Compound, Symmetry, Case, Functional, Bader charge of the Pd atom in charge state +2 [e], Bader charge of the Pd atom in charge state +1 [e], Bader charge of the Pd atom in charge state 0 [e], Bader charge of the Pd atom in charge state -2 [e]
monoclinic B4 C1, Cm, Pd_i defect, r2SCAN meta-GGA, -0.09, -0.02, -0.12, 0.01